Simulation summary

MgZnTe2 (I-42d, tetragonal), at a temperature of 300 K / r²SCAN+rVV10 / phonon frequency at 50% of cumulative κ_lat (grain size 100 nm) 42 cm⁻¹ / phonon frequency at 90% of cumulative κ_lat (grain size 100 nm) 88 cm⁻¹
CdV2(P2O7)2 (P-1, triclinic), at a temperature of 300 K / r²SCAN+U / phonon frequency at 50% of cumulative κ_lat (grain size 100 nm) 117 cm⁻¹ / phonon frequency at 90% of cumulative κ_lat (grain size 100 nm) 387 cm⁻¹